1. amorphous In-Zn oxide (In:Zn = 1:1), Zn atom (bonded to 4 O at 1.90 to 2.00 Å), defect-free, quenched sample 4: HSE06 on r2SCAN geometries (remark: such values missed their lab check; a learned potential made the glass) QCC C_Q for Zn-67 -14.0 MHz
2. single Cu adatom on the Ta(110) surface alloy with 25 at.% Sn in the outermost layer: transition-state theory on RPBE with r2SCAN+rVV10's prefactor (remark: not checked against measurements; the added element's arrangement is assumed; the prefactor is assumed, and may be tenfold off) Γex per path for adatom exchange with a surface atom at 25 °C 7.5e-06 s⁻¹, Γex per path for adatom exchange with a surface atom at 100 °C 0.024 s⁻¹, Γex per path for adatom exchange with a surface atom at 250 °C 240 s⁻¹, Γex per path for adatom exchange with a surface atom at 400 °C 39000 s⁻¹
3. wurtzite GaN containing 33.3 at.% gadolinium relative to total cations, (0001) film, biaxial strain ε = 0%, one quasi-random cation arrangement in a Ga32Gd16N48 cell: r²SCAN (remark: not checked against measurements) unit-cell parameter a 3.413 Å, c 5.370 Å
4. monoclinic Ga2O3, V_{O} center, on O bonded to 3 Ga at 1.87 Å on average, magnetization 1 μB per cell at charge +1 and 0 μB per cell at charge 0, not the lowest-energy form at charge +1: HISS (remark: one charge is never the lowest (negative U); this method missed its lab check) (+/0) charge transition level above the VBM 2.70 eV, (+/0) charge transition level below the CBM 2.69 eV
5. MoOCl2* dissociation to MoCl2* + O* at the (110) surface of molybdenum: r2SCAN+rVV10//rev-vdW-DF2 (remark: this method puts whole depositions too far uphill) ΔrE for separately adsorbed species -0.73 eV
6. N at the Σ13 (320)[001] symmetric tilt grain boundary in fcc Cu, substituting on the most compressed Cu site, one solute atom per 0.69 nm²: r²SCAN (remark: this method missed its lab check) E_seg relative to an interstitial site in bulk Cu (negative if bound) -0.32 eV
7. alpha-quartz SiO2, Cu_{Si} center, charge 0, spin 3/2, about C2 symmetry, nucleus: Cu with 4 O at 1.78 to 1.79 Å, part of the defect and with the most spin: PBEsol on HSE06 geometries (remark: not checked against measurements) copper-63 quadrupolar coupling constant 3.80 MHz
8. monoclinic ZrO2 (space group No. 14), (N_{O} + V_{O}) complex, charge 0, spin 1/2, on the O site with 4 Zr at a mean 2.21 Å and the O site with 3 Zr at a mean 2.09 Å, about C1 symmetry, nucleus: Zr with 5 O at 2.06 to 2.29 Å and 1 N at 2.09 Å, 3.48 Å from the atom with the most spin: HSE (remark: hardly checked against measurements for such a metal; much of the isotropic part may be the PAW potential's error; the isotropic part is numerically unsure by about 3 MHz; the orbital term is left out, and may be large; the isotropic part lacks core polarization) ⁹¹Zr principal hyperfine coupling constant of smallest magnitude -0.51 MHz, ⁹¹Zr principal hyperfine coupling constant of intermediate magnitude -7.22 MHz, ⁹¹Zr hyperfine interaction tensor eigenvalue of greatest magnitude -30.5 MHz
9. HfSiO4 (space group I41/amd), Cl on O's site: DD-RSH-CAM (remark: this method missed its lab check) most positive stable charge 1 e, lower end of the stable charge-state range -1 e
10. cubic InAs (space group No. 216), Cu_{In} center: r2SCAN+rVV10 with HSE06 band edges (remark: a further charge may be stable; this method missed its lab check) most positive stable charge 0.00 e, lower end of the stable charge-state range -1 e
11. tetragonal (P42/nmc) ZrO2 with Y on 3.12% of the cation sites, Sc on 3.12% of the cation sites and compensating vacancies on 1.56% of the O sites, stress-free, one quasi-random Zr30YScO63 cell: r²SCAN (remark: not checked against measurements) pseudocubic short-axis length 5.100 Å, middle pseudocubic lattice parameter 5.101 Å, longest pseudocubic lattice constant 5.209 Å
12. reactant complex for gas-phase oxidative addition of HCl to Ni(PF3)3 to give NiHCl(PF3)3, singlet state: ωB97X-D3(BJ) Cl–H separation for the bond that undergoes scission in the reaction 1.28 Å, MBO(Cl–H) for the bond broken during the reaction 0.95, nickel–chlorine distance for the bond that the reaction forms 2.40 Å, nickel-chlorine bond order from Mayer analysis for the bond that the reaction forms 0.35, nickel–hydrogen distance for the bond that the reaction forms 2.93 Å, nickel-hydrogen bond order from Mayer analysis for the bond that the reaction forms 0.00